Simulation summary

RPBE//r2SCAN+rVV10 predicts that the etch step (*O)3Si(OH) + HF(g) + H2O(g) → (*O)2SiF(OH) + *OH + H2O(g) (HF breaking the Si-O back bond, with H2O as the proton's relay) on non-crystalline SiO2 with free OH at an areal density of 1.4 nm⁻² (at the silicon atom originally bound to oxygen at 1.62, 1.63, 1.65 and 1.66 Å, with the 1.66 Å bond being cleaved, 1.45 nm² slab model) (remark: not checked against measurements; one patch of a glass that a learned potential made; one site of one small amorphous model; the surface is metastable, as it has a lower form) has a co-adsorption energy of both molecules before reaction (negative if bound) of -0.62 eV.
r2SCAN gives a Zn atom (neighbours O at 1.95, 2.01, 2.18 and 2.44 Å; H at 1.63 Å; nearest metal Zn at 2.65 Å; 1.63 Å from the defect) at interstitial H (charge -1; as H on metal; nearest metals Zn at 1.6 Å, Zn at 1.7 Å, In at 2.8 Å, Zn at 2.8 Å and Zn at 3.3 Å) in amorphous In-Zn oxide (In:Zn = 1:2) (remark: such values missed their lab check; a learned potential made the glass; usually not the lowest form at this charge) a quadrupole coupling C_Q of ⁶⁷Zn of 29.6 MHz and a field-gradient asymmetry η of 0.65.
harmonic transition-state theory on RPBE//rev-vdW-DF2 gives the surface reaction Ti(C6H6)2_ads → Ti(C6H6)_ads + C6H6_ads at the Si/Ti-terminated (0001) surface of Ti5Si3 a log10 of the forward rate constant in s⁻¹ (200 °C) of 5.4, a log10 of the forward rate constant in s⁻¹ (300 °C) of 6.7, a log10 of the forward rate constant in s⁻¹ (400 °C) of 7.7 and a log10 of the reaction probability per collision from the gas (300 °C) of -7.8.
r2SCAN+rVV10 predicts that one Ne atom in amorphous GeS2 (at one cell's lowest site, centred 3.13 Å from the nearest atom of the undisturbed glass, closest contact Ne to S 3.15 Å) (remark: not checked against measurements; a learned potential made the glass) has a solution energy (from the free gas, negative if bound) of -0.10 eV and a zero-point correction to the solution energy of 0.01 eV.
RPBE//rev-vdW-DF2 gives Ir(100) slab with a NH adsorbate layer (slab cell with a surface area of 1.19 nm²) (remark: lies above a mixture of thinner and denser layers in rev-vdW-DF2) a mean formation energy per adsorbate (11.8 per nm², against NH3(g) and H2(g)) of 0.87 eV.
binary-encounter-Bethe (BEB) theory on G0W0 levels//ωB97X-D3(BJ) predicts that gaseous Zr(iPr)(OMe)3 (name: isopropyltrimethoxozirconium) (remark: not checked against measurements) has an electron-impact ionization rate coefficient (Maxwellian electrons, kT = 2 eV) of 8.8e-16 m³/s, an electron-impact ionization rate coefficient (Maxwellian electrons, kT = 3 eV) of 6.5e-15 m³/s, an electron-impact ionization rate coefficient (Maxwellian electrons, kT = 5 eV) of 4e-14 m³/s and an electron-impact ionization rate coefficient (Maxwellian electrons, kT = 10 eV) of 2e-13 m³/s.
LAK on r2SCAN geometries gives an O atom (bonded to 3 In; 3.54 Å from the defect) at interstitial H (charge -1; as a hydroxyl; nearest metals Ga at 2.5 Å, Zn at 2.7 Å, In at 2.7 Å, Ga at 3.0 Å and In at 3.0 Å) in a-InGaZnO (In:Ga:Zn = 1:4:1) (remark: such values missed their lab check; a learned potential made the glass; it may ionize in a larger cell; metals trap two of the electrons, and in HSE06 such forms are almost never as stable as charge +1; includes a lasting rearrangement of the glass; the sign means little, as η is near 1) a quadrupole coupling C_Q of ¹⁷O of -3.02 MHz.
r2SCAN predicts that cleavage through a sheet of Si on N sites in the (10-10) plane of AlN in P63mc (wurtzite structure, 1.62 Si per nm² or 1 per 4 primitive cells of the plane, neutral cell, cut between atomic planes 1.79 Å apart, with Al and N outermost on both sides) has a rigid separation energy (at a rigid opening of 0.25 Å) of 0.519 J/m², a rigid separation energy (at a rigid opening of 0.45 Å) of 1.278 J/m², a rigid separation energy (at a rigid opening of 0.65 Å) of 2.059 J/m², a rigid separation energy (at a rigid opening of 0.9 Å) of 2.915 J/m², a rigid separation energy (at a rigid opening of 1.4 Å) of 4.067 J/m² and a rigid separation energy (at a rigid opening of 2.2 Å) of 4.823 J/m².
r2SCAN+rVV10 gives the reaction TaCl5 → TaCl4* + Cl* (dissociative adsorption) on bare Ta(110) facet (in-plane supercell area 1.23 nm²) (remark: not checked against measurements; other bonds change too) a reaction energy (from the separated reactants to the product) of -6.58 eV.
HSE06 gives the complex formed by a Ti substitutional on Hf and the O vacancy (Ti_{Hf}–V_{O}) in HfO2 in Pca2_1, orthorhombic (charge -1, spin 1/2, on the O site with 4 Hf at a mean 2.18 Å, about C1 symmetry, nucleus: Hf with 6 O at 2.05 to 2.22 Å, 3.35 Å from the atom with the most spin, mean of 2 alike) (remark: hardly checked against measurements for such a metal; the electron may be partly the host's own; the isotropic part lacks core polarization) an isotropic ¹⁷⁷Hf hyperfine coupling a of -21.5 MHz and an axial ¹⁷⁷Hf hyperfine coupling b (A∥ = a + 2b) of -0.92 MHz.
r2SCAN gives an O atom (bonded to 3 In and 1 Zn; 3.12 Å from the defect) at an O vacancy holding one H (charge +1; as H on metal; the missing O was bonded to 4 In; nearest metals In at 2.0 Å, In at 2.4 Å, In at 2.5 Å, In at 2.7 Å and Zn at 3.1 Å) in amorphous In-Zn oxide (In:Zn = 5:1) (remark: not checked against measurements; a learned potential made the glass; without the cell's charged background, about 0.2 eV higher per unit of positive charge; with the core hole its sign may differ) an initial-state O 1s binding-energy shift (relative to its element's mean in the defect-free film) of 0.30 eV and an initial-state O 1s binding-energy shift (relative to the same atom without the defect) of 0.14 eV.
r2SCAN gives polar orthorhombic (Pca21) ZrO2 with Mg on 6.25% of the cation sites and compensating vacancies on 3.12% of the O sites ((001) film at 0% biaxial strain, one quasi-random Zr30Mg2O62 cell, uniform polarization reversal through the tetragonal structure) (remark: not checked against measurements; the polar phase is strongly distorted) an energy of the reversed state relative to the start, with the dopants left in place of 1.4 meV per formula unit and a spontaneous polarization (half the charge switched along c) of 42.2 μC/cm².
binary-encounter-Bethe (BEB) theory on G0W0 levels//ωB97X-D3(BJ) predicts that gaseous Y(EtCp) (name: (ethylcyclopentadienyl)yttrium) (remark: not checked against measurements; a ground state's spin is unsure) has a peak total electron-impact ionization cross section of 24.5 Å² and an electron energy at the peak of the ionization cross section of 62 eV.
r2SCAN gives an O atom (bonded to 1 In and 3 Zn; 3.38 Å from the defect) at interstitial H (charge +1; as a hydroxyl; nearest metals Zn at 2.4 Å, Zn at 2.4 Å, Zn at 2.5 Å, In at 2.7 Å and Zn at 2.7 Å) in In-Zn-O in the amorphous phase (In:Zn at. ratio 1:5) (remark: not checked against measurements; a learned potential made the glass; without the cell's charged background, about 0.2 eV higher per unit of positive charge; with the core hole its sign may differ) an initial-state O 1s binding-energy shift (relative to its element's mean in the defect-free film) of -0.21 eV and an initial-state O 1s binding-energy shift (relative to the same atom without the defect) of 0.06 eV.
r2SCAN predicts that an ordered alloy with Mg substituting for 1 of 8 In atoms in InP in F-43m, cubic (electrically neutral F-43m cell of In7MgP8, tensile test along [111], fully relaxed apart from the imposed strain) has a volume change (at 15% tensile strain) of 8.8 %, a volume change (at 16.6% tensile strain) of 10.1 %, a volume change (at 17.5% tensile strain) of 11.1 %, a volume change (at 18.1% tensile strain) of 11.7 %, a volume change (at 18.8% tensile strain) of 12.5 % and a volume change (at 20% tensile strain) of 14.4 %.
RPBE gives diffusion of the pair of substitutional As and a vacancy on Si sites along the (112)[1-10] symmetric tilt grain boundary in C11b MoSi2 (remark: not checked against measurements) a migration barrier (along [1-10]) of 2.08 eV, a migration barrier (along [11-1]) of 2.61 eV, a migration barrier in the easiest direction minus the bulk's of 1.25 eV and a migration barrier in the easiest direction minus the bulk's, plus the segregation energy of -0.52 eV.
PBEsol predicts that the band of the bend of OH bonded to two Al (the 3rd highest in wavenumber of 4 such; one mode per cell) at the reacting site after the step O-H* + MoF6 → O-MoF5* + HF on hydroxylated α-Al2O3(0001), with 15.3 bridging OH per nm² (1.4 nm² cell) (remark: not checked against measurements; the product may have lower forms) has an infrared intensity (per cell, field normal to the surface) of 9.5 km/mol.
r2SCAN+rVV10 gives a SnS2 monolayer on a polar single-layer CuGaP2Se6 substrate (SnS2 on the polar layer's Cu-bearing face, √3×√3 on 1×1 cells twisted by 30°, polar layer strained to fit with its dipole pointing at the interface) (remark: not checked against measurements) a valence band offset (SnS2's edge minus the polar layer's) of -1.347 eV, a valence band edge of SnS2 relative to the vacuum below the polar layer of -7.319 eV, a conduction band offset (SnS2's edge minus the polar layer's) of -0.516 eV and a conduction band edge of SnS2 relative to the vacuum below the polar layer of -5.325 eV.
HSE06 predicts that N-doped amorphous Ga-Zn-O (one N_O, Ga:Zn = 1:2) (oxygen site, original nearest neighbors: Ga 1.77 Å, Zn 1.90 Å, Zn 1.96 Å) (remark: a learned potential made the glass; not checked against measurements, and a related check on crystals missed; one site in one model) has a transition level above valence band (+1/-1) of 1.92 eV.
harmonic transition-state theory on rev-vdW-DF2 predicts that the SiCl2F* → SiCl2* + F* elementary reaction on Si-terminated ZrSi2 ((021) facet, axes c < a < b) (remark: this method missed its lab check on barriers) has a log10 of the forward rate constant in s⁻¹ (200 °C) of 3.1, a log10 of the forward rate constant in s⁻¹ (300 °C) of 4.7, a log10 of the forward rate constant in s⁻¹ (400 °C) of 5.8 and a log10 of the backward rate constant in s⁻¹ (300 °C, per site at unit coverages) of 3.6.
PBEsol gives the band of the rock of CH3 bonded to N (the highest in wavenumber of 3 such; 3 modes per cell) at the reacting site after the step HfCp(NMe2)3 → Hf(C5H5)(NMe2)2* + NMe2* on clean silicon (100) surface with p(2×2) dimer buckling (1.2 nm² per periodic cell) (remark: the product may have lower forms) a harmonic wavenumber (intensity-weighted mean) of 1197 cm-1.
r2SCAN predicts that the interstitial-substitutional C-Cl pair (Cl on the Mo site) in Mo in Im-3m, cubic (108-site supercell, pair distance 3.83 Å, no shared host neighbors, C coordinated to 6 Mo) (remark: not checked against measurements; the interaction reaches far, so further shells and periodic images may matter) has a binding energy (positive if they attract) of 0.287 eV.
HSE06 gives interstitial H (charge 0; as H on metal; nearest metals Zn at 1.7 Å, Zn at 1.8 Å, Zn at 3.0 Å, In at 3.6 Å and In at 3.7 Å) in a-InGaZnO (In:Ga:Zn = 3:1:2) (remark: not checked against measurements; a learned potential made the glass; the structure isn't a minimum in HSE06) an energy relative to the mean of the two neighbouring charge states (positive if this form is never stable, counting only the hydride at -1) of 2.63 eV.
ωB97M-V/SMD//B3LYP-D4 gives In–As bond cleavage in In(OH)2(H2O)-AsH2 (a cluster model of InAs) by HBr in aqueous solution (3 additional explicit water molecules, 1 M preassociated etchant, incoming ligand binds to the metal first) (remark: this method missed its lab check; includes the metal's uptake of water; the metal may hold too few waters) a Gibbs energy of the first transition state relative to the separated reactants (In-Br forms, 25 °C) of -42.6 kJ/mol, a Gibbs energy of the second intermediate relative to the separated reactants (with the bond whole and a new group other than water on the metal, 25 °C) of -25.1 kJ/mol and a Gibbs energy of the product complex relative to the separated reactants (25 °C) of -28.8 kJ/mol.